DFT results

VMoO5 in P4/n was studied in r2SCAN+U+rVV10, where its formation energy per atom equals -2.13 eV/atom.

Within DFT (r2SCAN), YMoN3 in C2/c is found to have a phononic thermal conductivity κph parallel to the crystallographic a axis at 300 K from the BTE at the r2SCAN level of 5.19 W m⁻¹ K⁻¹, a b-axis lattice thermal conductivity at 300 K from the Boltzmann transport equation with r2SCAN of 4.20 W m⁻¹ K⁻¹, a κL along c at 300 K (r2SCAN-BTE) of 8.26 W m⁻¹ K⁻¹, a Λ at κ_cum/κL = 0.5 (r2SCAN phonon BTE, 300 K) of 28.7 nm, a κL (avg., isotopically pure, 300 K, r2SCAN-BTE) of 6.03 W m⁻¹ K⁻¹ and a 4ph scattering rate Γ_4ph normalised by the total rate for heat-carrying modes at 300 K (BTE with r2SCAN force constants) of 5.0 %.

Within DFT (r2SCAN), Li2TcF6 in P42/mnm is found to have a density of 3.81 g cm⁻³ and a cohesion energy of 4.47 eV/atom.

orthorhombic Y3Pd2Si3 in Cmcm, No. 63 was studied in DFT (r2SCAN), where its average interband ε2 from 800 to 2500 nm equals 27.7, its volume-normalized absorption cross-section of a small spherical particle in water, averaged over λ = 700–1350 nm equals 6.1 μm² per μm³ and its volume-normalized absorption cross-section of a small spherical particle in water, averaged over λ = 400–700 nm equals 16.9 μm² per μm³.

Rb2BaO2 in Pbcn (temperature: 300) was studied in Boltzmann equation in r2SCAN, where its mean κ_lat at T = 300 K obtained by solving the phonon Boltzmann equation with r2SCAN force constants equals 0.87 W m⁻¹ K⁻¹, its lattice thermal conductivity along the least conductive direction at 300 K (r2SCAN) equals 0.74 W m⁻¹ K⁻¹, its r2SCAN anisotropy ratio (max/min) of the lattice thermal conductivity κL at 300 K equals 1.31, its mean fractional phonon linewidth ⟨Γ/ω⟩ at T = 300 K from r²SCAN equals 7.8 % and its Wigner coherence term as a fraction of the total lattice thermal conductivity at 300 K (r2SCAN, Boltzmann transport) equals 35.37 %.

ScZr2N3 in Immm (spin-orbit: if heavy) was studied in isotropic Eliashberg theory in r2SCAN, where its isotropic Eliashberg Tc equals 3.5 K.

Within Meep, on r2SCAN, orthorhombic Ni4SnAs3 in Imm2, No. 44 is found to have a wire-grid PER at 248 nm of 28.3 dB and a transmission of the wire grid at 248 nm of 49 %.

monoclinic Sc3AsTe2 in C2/m, No. 12 was studied in vdW-DF3-opt2, where its magnetic moment per atom equals 0.00 μB per atom.